DFT results

Formula & System & Method & Remark & Segregation energy from the film's middle (negative if favorable) [eV per Ta] \\
\hline
vacuum-separated Hf₀.₅Zr₀.₅O₂ (-111) slab containing 6 cation layers and constructed from the monoclinic structure (space group P21/c) & Hf and Zr in alternate planes, bare, doped with 1 Ta for Hf and 1 N for O per 44 Å² cell, dopants in the outermost cation layer & r²SCAN+rVV10 & this method missed its lab check & -0.433 \\